Calculated properties

We ran r2SCAN on Ba<sub>2</sub>MgO<sub>3</sub>(041) in C2/c, no. 15 and found that its E<sub>surf</sub> is 0.73 J/m2.
We ran r2SCAN on the (100) surface of WTc4Si3 in I4/mcm and found that its E<sub>surf</sub> is 2.26 J/m2.
When Hf<sub>2</sub>BeAs<sub>2</sub>(10-12) in P6<sub>3</sub>/mmc, no. 194 is calculated with r2SCAN, the E<sub>surf</sub> is 0.62 J/m2.
We ran r2SCAN on Pt<sub>8</sub>Si<sub>3</sub>B(10-2) in Cm, no. 8 and found that its E<sub>surf</sub> is 1.51 J/m2.
We ran r2SCAN on the (110) surface of AgGaSi2P4 in I-4 (remark: may be polar) and found that its E<sub>surf</sub> is 0.88 J/m2.
When CaTiSiF<sub>2</sub>(01-12) in P3m1, no. 156 is calculated with r2SCAN (remark: perhaps lowered by a distortion), the E<sub>surf</sub> is 0.60 J/m2.
When the (110) surface of Al2TeO6 in P42/mnm is calculated with r2SCAN, the E<sub>surf</sub> is 1.58 J/m2.
When Zr<sub>6</sub>N<sub>5</sub>(101) in I4/mmm, no. 139 is calculated with r2SCAN, the E<sub>surf</sub> is 1.79 J/m2.
We ran r2SCAN on SrAgAl<sub>4</sub>Si<sub>2</sub>(10-14) in R-3m, no. 166 and found that its E<sub>surf</sub> is 0.82 J/m2.
We ran r2SCAN on BaSr<sub>2</sub>PN(10-11) in P6<sub>3</sub>/mmc, no. 194 (remark: perhaps lowered by a distortion) and found that its E<sub>surf</sub> is 0.62 J/m2.
When HfTiAl<sub>5</sub>Si(101) in Pmm2, no. 25 is calculated with r2SCAN, the E<sub>surf</sub> is 1.68 J/m2.
When MgCuAs(101) in I-4c2, no. 120 is calculated with r2SCAN (remark: may be polar), the E<sub>surf</sub> is 0.93 J/m2.